DFT results

| Compound | Case | Functional | Remark | Result |
|---|---|---|---|---|
| Al(111) with a terrace Br coverage of 0.9 nm⁻² | etch step *AlBr + *Br → AlBr2(g) (the Al is an adatom, and takes Br from the terrace), 1.10 nm² slab cell | rev-vdW-DF2//r2SCAN+rVV10 | not checked against measurements | reaction energy to the adsorbed products, before desorption -0.27 eV |
| reaction IrO(cod)* → Ir(cod)* + O* on Ir(211) | cod: 1,5-cyclooctadiene | RPBE//rev-vdW-DF2 | this method puts whole depositions too far uphill | ΔE_rxn (species adsorbed separately) -0.94 eV |
| amorphous SiO₂ surface with an OH density of 4.1 nm⁻² | reaction C5H9O2* + H2O → tBuCOOH + OH* at a full inhibitor layer of pivalic acid (bound by tBuCOOH + OH* → C5H9O2* + H2O; 2.8 per nm²), in-plane cell area 1.45 nm² | rev-vdW-DF2//r2SCAN+rVV10 | r2SCAN+rVV10 missed its lab check on layers' densities and losses; one patch of a glass that a learned potential made; the slab has a lower form | reaction energy before product desorption, relative to the separated reactants -0.38 eV; energy of the separated products relative to the separated reactants 0.24 eV; energy required to desorb the gaseous product 0.62 eV |
| a-SiCN:H with 39 at.% H (modeled as Si₃₆N₂₂C₂₈H₅₄) | reaction Si-H + HCl → Si-Cl + H2 of one molecule with one Si-H bond, H bound to 1 Si is displaced from Si with 2 H and 2 C ligands, at a single representative 1.49 Å bond | rev-vdW-DF2 on r2SCAN+rVV10 geometries | the same calculation in r2SCAN+rVV10 missed its lab check on reaction energies; the glass is a bond-switching model | overall reaction energy from the separated molecule and glass to the reacted glass and gaseous by-product (negative if exothermic) -0.91 eV |